Computed values

According to r2SCAN+U, rhombohedral FeB₃O₆ (R3̄c, rhombohedral) has a formation energy of -2.35 eV/atom.
At the r²SCAN level, orthorhombic Pt₂CuAl (Pmmn, orthorhombic) shows a net magnetic moment of 0.00 μB/atom.
According to r²SCAN, orthorhombic MgH(BH₄) (Pbcm, orthorhombic) has a volume of 11.9 Å³/atom.
According to HSE, LuYSnI2 (P2/m) has a computed least direct gap of 0.33 eV.